Simulation summary

compound  space group  system  theory  longest distance from In to its first shell of neighbours [Å]  mean transverse strain [%]
In2Ga2BAs5  Cm  uniaxial strain ε = -2% along [100]  HSE06  2.623  0.362
In2AlAsSb2  F222  uniaxial strain ε = +2% along [001]  r2SCAN  3.166  -0.464